crystal & symmetry & case & theory & remark & result \\
\hline
Ga2 Rh1 Sc4 Zn1 & No. 166 & neutral gallium-on-rhodium antisite, 32-atom cell, from the pure elements & r2SCAN-L & doubtful: it includes the strain energy of another functional's geometry & formation energy 0.64 eV \\
Ca2 O5 Te1 & No. 15 & neutral vacant tellurium site, 32-atom cell & HSE06 & - & calculated widest gap near the Fermi level 2.835 eV; calculated gap between filled and empty levels 2.835 eV; net spin moment of the cell 2 μB; largest spin moment on one atom 0.561 μB \\